DFT results

HSE06@PBE gives Ca2In2O5 [Ima2] a calculated minimum direct band gap of 2.385 eV.

GW (G0W0 from PBE) predicts that rock-salt lead telluride [Fm-3m] has a calculated minimum direct band gap of 1.089 eV. Measurements on PbTe (Fm-3m) find a smallest direct gap of 0.32 eV (rocksalt, 300 K, direct).

DFT (PBEsol) gives KH [Fm-3m] a calculated minimum direct band gap of 3.251 eV.

HSE06@PBE gives SnGeSiN4 [Pm] (ε_biax = -2% in the (001) plane) a calculated minimum direct band gap of 2.918 eV.